{"formula": "bixbyite In2O3", "sg": "Ia-3", "case": "Mg on In's site next to Sn on In's site, charge +1, spin 1/2, on the In site with 6 O at a mean 2.18 Å and the In site with 6 O at a mean 2.19 Å, about C1 symmetry, nucleus: O with 1 Mg at 2.09 Å and 2 In at 2.29 Å, with the most spin", "xc": "PBEsol on HSE06 geometries", "isotropic part of the ¹⁷O hyperfine tensor [MHz]": -25.9, "uniaxial hyperfine constant b of the oxygen-17 nucleus (A∥ = a + 2b) [MHz]": -79.1, "¹⁷O quadrupole coupling constant [MHz]": -8.29, "atomic spin population (Voronoi partitioning) [electrons]": 0.540}
{"formula": "hafnium oxide", "sg": "Pca2_1", "case": "Sc substituting for Hf (Sc_Hf), charge +1, spin 1, about C1 symmetry, nucleus: O with 1 Sc at 2.15 Å and 2 Hf at 2.23 to 2.25 Å, with the most spin, mean of 2 alike", "xc": "DD-PBE0 on HSE06 geometries", "remark": "a lower, rearranged state exists; the electron may be partly the host's own", "isotropic part of the ¹⁷O hyperfine tensor [MHz]": -21.9, "uniaxial hyperfine constant b of the oxygen-17 nucleus (A∥ = a + 2b) [MHz]": -59.3, "¹⁷O quadrupole coupling constant [MHz]": -13.4, "atomic spin population (Voronoi partitioning) [electrons]": 0.791}
{"formula": "cubic yttrium oxide", "sg": "Ia-3", "case": "Si substituting for Y neighboring N substituting for O (Si_Y–N_O), charge +3, spin 1/2, on the Y site with 6 O at a mean 2.28 Å, about C1 symmetry, nucleus: O with 1 Si at 1.66 Å and 3 Y at 2.35 to 2.59 Å, 2.61 Å from the atom with the most spin", "xc": "DD-PBE0 on HSE06 geometries", "isotropic part of the ¹⁷O hyperfine tensor [MHz]": -4.56, "uniaxial hyperfine constant b of the oxygen-17 nucleus (A∥ = a + 2b) [MHz]": -3.20, "¹⁷O quadrupole coupling constant [MHz]": -3.13, "atomic spin population (Voronoi partitioning) [electrons]": 0.017}
{"formula": "monoclinic ZrO2", "sg": "P21/c", "case": "N on O's site next to Sc on Zr's site, charge +1, spin 1/2, on the O site with 3 Zr at a mean 2.09 Å, about C1 symmetry, nucleus: O with 2 Zr at 2.03 to 2.12 Å and 1 Sc at 2.12 Å, 2.65 Å from the atom with the most spin", "xc": "r2SCAN on HSE06 geometries", "remark": "in a test radical the isotropic part was over 25% off the all-electron value", "isotropic part of the ¹⁷O hyperfine tensor [MHz]": -6.58, "uniaxial hyperfine constant b of the oxygen-17 nucleus (A∥ = a + 2b) [MHz]": -4.04}